Computed values

amorphous indium-zinc oxide (1:3 In:Zn), O atom (bonded to 1 In and 3 Zn; 3.39 Å from the defect) at an O vacancy holding one H (charge -1; as H on metal; the missing O was bonded to 4 Zn; nearest metals Zn at 1.3 Å, Zn at 1.7 Å, Zn at 1.7 Å, Zn at 2.8 Å and In at 3.3 Å)
functional: HSE06 on r²SCAN geometries
remark: such values missed their lab check; a learned potential made the glass; it may ionize in a larger cell; metals trap two of the electrons, and in HSE06 such forms are almost never as stable as charge +1; includes a lasting rearrangement of the glass
C_Q (e²qQ/h) of ¹⁷O: 1.51 MHz

low-density non-crystalline InGaZnO4 (mass density 5.24 g/cm³), O atom (bonded to 2 In and 1 Zn; 3.93 Å from the defect) at interstitial H (charge -1; as H on metal; nearest metals In at 1.9 Å, In at 2.1 Å, Ga at 3.1 Å, Zn at 3.3 Å and Zn at 3.5 Å)
functional: DFT (r2SCAN)
remark: such values missed their lab check; a learned potential made the glass; usually not the lowest form at this charge
C_Q (e²qQ/h) of ¹⁷O: 6.19 MHz
EFG asymmetry parameter η: 0.31

amorphous InGaZnO_x (In/Ga/Zn molar ratio 5/1/6), O atom (bonded to 3 In and 1 Zn; to 4 In and 1 Zn without the defect; 3.54 Å from the defect) at an O vacancy (charge 0; the missing O was bonded to 4 In; nearest metals In at 1.5 Å, In at 2.1 Å, In at 2.2 Å, In at 2.6 Å and Zn at 3.7 Å)
functional: HSE06 on r²SCAN geometries
remark: such values missed their lab check; a learned potential made the glass
C_Q (e²qQ/h) of ¹⁷O: 1.92 MHz

amorphous indium-zinc oxide (1:5 In:Zn), O atom (bonded to 1 In and 3 Zn; 2.73 Å from the defect) at an O vacancy holding two H (charge 0; as two H on metals; the missing O was bonded to 3 In; nearest metals In at 2.0 Å, In at 2.3 Å, In at 2.8 Å, Zn at 3.5 Å and Zn at 3.6 Å)
functional: DFT (r2SCAN)
remark: such values missed their lab check; a learned potential made the glass
C_Q (e²qQ/h) of ¹⁷O: 3.43 MHz
EFG asymmetry parameter η: 0.41

amorphous indium-gallium oxide (1:1 In:Ga), O atom (bonded to 1 In and 2 Ga; 2.89 Å from the defect) at interstitial H (charge -1; as H on metal; nearest metals In at 1.7 Å, In at 2.0 Å, Ga at 3.2 Å, Ga at 3.5 Å and In at 3.5 Å)
functional: HSE06 on r²SCAN geometries
remark: such values missed their lab check; a learned potential made the glass; usually not the lowest form at this charge; includes a lasting rearrangement of the glass
C_Q (e²qQ/h) of ¹⁷O: 4.71 MHz

amorphous gallium-zinc oxide (1:2 Ga:Zn), O atom (bonded to 1 Ga and 3 Zn at 1.89 to 2.06 Å), quenched sample no. 1, free of defects
functional: LAK on r²SCAN geometries
remark: such values missed their lab check; a learned potential made the glass
C_Q (e²qQ/h) of ¹⁷O: -2.46 MHz

amorphous InGaZnO_x (In/Ga/Zn molar ratio 1/3/2), O atom (bonded to 2 Ga and 1 Zn; 3.54 Å from the defect) at interstitial H (charge -1; as a hydroxyl; nearest metals Ga at 2.4 Å, Zn at 2.5 Å, Zn at 2.5 Å, Zn at 2.7 Å and Ga at 2.7 Å)
functional: DFT (r2SCAN)
remark: such values missed their lab check; a learned potential made the glass; metals trap two of the electrons, and in HSE06 such forms are almost never as stable as charge +1; includes a lasting rearrangement of the glass
C_Q (e²qQ/h) of ¹⁷O: 4.60 MHz
EFG asymmetry parameter η: 0.52

amorphous indium-gallium oxide (1:2 In:Ga), O atom (bonded to 1 In and 2 Ga at 1.87 to 2.06 Å), quenched sample no. 1, free of defects
functional: HSE06 on r²SCAN geometries
remark: such values missed their lab check; a learned potential made the glass
C_Q (e²qQ/h) of ¹⁷O: 4.67 MHz

amorphous In-Ga-Zn oxide (In:Ga:Zn = 2:2:1), O atom (bonded to 2 In and 1 Ga; 3.73 Å from the defect) at interstitial H (charge -1; as H on metal; nearest metals In at 1.8 Å, In at 2.0 Å, Ga at 2.8 Å, In at 3.1 Å and Zn at 3.2 Å)
functional: LAK on r²SCAN geometries
remark: such values missed their lab check; a learned potential made the glass; usually not the lowest form at this charge
C_Q (e²qQ/h) of ¹⁷O: 3.90 MHz

In2O3 with an amorphous structure, O atom (bonded to 3 In; to 4 In without the defect; 2.91 Å from the defect) at an O vacancy holding one H (charge +1; as H on metal; the missing O was bonded to 4 In; nearest metals In at 2.2 Å, In at 2.2 Å, In at 2.4 Å, In at 2.6 Å and In at 3.6 Å)
functional: DFT (r2SCAN)
remark: such values missed their lab check; a learned potential made the glass; includes a lasting rearrangement of the glass
C_Q (e²qQ/h) of ¹⁷O: 4.37 MHz
EFG asymmetry parameter η: 0.60

amorphous In-Ga-Zn oxide (In:Ga:Zn = 2:1:1), O atom (bonded to 3 In and 1 Ga; 2.88 Å from the defect) at an O vacancy (charge 0; the missing O was bonded to 3 In and 1 Zn; nearest metals In at 1.8 Å, In at 2.0 Å, Zn at 2.1 Å, In at 2.6 Å and Ga at 3.3 Å)
functional: DFT (r2SCAN)
remark: such values missed their lab check; a learned potential made the glass
C_Q (e²qQ/h) of ¹⁷O: 3.65 MHz
EFG asymmetry parameter η: 0.34

amorphous InGaZnO_x (In/Ga/Zn molar ratio 3/1/2), O atom (bonded to 2 In and 1 Ga at 1.83 to 2.28 Å), quenched sample no. 7, free of defects
functional: HSE06 on r²SCAN geometries
remark: such values missed their lab check; a learned potential made the glass
C_Q (e²qQ/h) of ¹⁷O: 5.01 MHz